Computed values

| compound | space group | system | method | result |
|---|---|---|---|---|
| Te2SO7 | Pmn21 | - | G0W0@r2SCAN (with r2SCAN's spin-orbit coupling added) | theoretical minimum direct band gap (G0W0+SOC) 5.80 eV; theoretical Eg,dir − Eg (G0W0+SOC) 0.10 eV |
| rhombohedral VTa2C2 | No. 166 | compare: mixture | LDA against the same mixture | LDA energy relative to the mixture of competing phases 68 meV/atom |
| Mn5TeCl9 | P-3m1 | (0001) surface | r2SCAN+rVV10 | surface formation energy 0.11 J/m2 |
| hexagonal Al2Ga3N5 | No. 186 | - | r2SCAN meta-GGA | net magnetization 0.00 μ_B/atom |